Simulation summary

Within DFT-r2SCAN, Zn2SnO4 (P4122) with 12.5% Ta substitution for Zn (3.1×10²¹ cm⁻³) (ordered neutral dopant array, site with 6 oxygen neighbours, undoped r2SCAN cell, site symmetry 1) (remark: not checked against measurements) is found to have a mean nearest-neighbor distance of Ta of 2.107 Å, a shortest nearest-neighbor distance of Ta of 1.898 Å, a longest nearest-neighbor distance of Ta of 2.337 Å, a displacement of Ta from the lattice site of 0.22 Å, a magnetic moment per dopant of 0.87 μB and a mean nearest-neighbor distance of the replaced atom in the undoped host of 2.123 Å.